First-principles data

compound; symmetry; system; method; shortest Pd–P bond length, q = +1 [Å]; Pd displacement from the ideal lattice site, charge state +1 [Å]; shortest Pd–P bond length, q = -1 [Å]; Pd displacement from the ideal lattice site, charge state -1 [Å]
GaAl3P4; P-43m; Pd(Al) defect, ordered phase of the alloy; HSE; 2.33; 0.18; 2.37; 0.12